Computed values

Y6Ni2Ag in Immm
functional: r2SCAN
mean Bader atomic volume of yttrium: 21.8 Å3
mean Bader atomic volume of nickel: 26.9 Å3
mean Bader atomic volume of silver: 39.5 Å3

Cs2(OH)I in P21/m
functional: r2SCAN+rVV10
mean Bader atomic volume of cesium: 39.6 Å3
mean Bader atomic volume of oxygen: 20.6 Å3
mean Bader atomic volume of hydrogen: 4.4 Å3
mean Bader atomic volume of iodine: 59.3 Å3

C12H8Cl5NO in P-1
functional: r2SCAN+rVV10
mean Bader atomic volume of carbon: 9.4 Å3
mean Bader atomic volume of hydrogen: 5.7 Å3
mean Bader atomic volume of oxygen: 17.0 Å3
mean Bader atomic volume of nitrogen: 13.9 Å3
mean Bader atomic volume of chlorine: 27.9 Å3

MgNi3Ge2 in P63/mmc
functional: r2SCAN
mean Bader atomic volume of magnesium: 5.4 Å3
mean Bader atomic volume of nickel: 13.6 Å3
mean Bader atomic volume of germanium: 16.1 Å3

AgF in P-6m2
functional: r2SCAN
mean Bader atomic volume of silver: 16.7 Å3
mean Bader atomic volume of fluorine: 11.6 Å3

Na2FeH2F8 in C2/m
functional: r2SCAN+U
mean Bader atomic volume of sodium: 8.1 Å3
mean Bader atomic volume of iron: 6.3 Å3
mean Bader atomic volume of hydrogen: 0.9 Å3
mean Bader atomic volume of fluorine: 14.6 Å3

Sr2RuTaO6 in C2/m
functional: r2SCAN
mean Bader atomic volume of strontium: 15.8 Å3
mean Bader atomic volume of ruthenium: 11.3 Å3
mean Bader atomic volume of tantalum: 8.9 Å3
mean Bader atomic volume of oxygen: 12.3 Å3

CuNiGeS4 in Imma
functional: r2SCAN
mean Bader atomic volume of copper: 13.5 Å3
mean Bader atomic volume of nickel: 9.7 Å3
mean Bader atomic volume of germanium: 10.8 Å3
mean Bader atomic volume of sulfur: 20.9 Å3

Sn7TeBr12 in R-3
functional: r2SCAN+rVV10
mean Bader atomic volume of tin: 24.2 Å3
mean Bader atomic volume of tellurium: 37.6 Å3
mean Bader atomic volume of bromine: 40.9 Å3

K4MgU3N8 in R-3m
functional: r2SCAN
mean Bader atomic volume of potassium: 19.1 Å3
mean Bader atomic volume of magnesium: 5.8 Å3
mean Bader atomic volume of uranium: 15.8 Å3
mean Bader atomic volume of nitrogen: 16.5 Å3

Rh2Pt9Ag in P4/mmm
functional: r2SCAN
mean Bader atomic volume of rhodium: 13.4 Å3
mean Bader atomic volume of platinum: 15.8 Å3
mean Bader atomic volume of silver: 13.3 Å3

CaZn2Ga2 in I4/mmm
functional: r2SCAN
mean Bader atomic volume of calcium: 14.4 Å3
mean Bader atomic volume of zinc: 17.9 Å3
mean Bader atomic volume of gallium: 22.0 Å3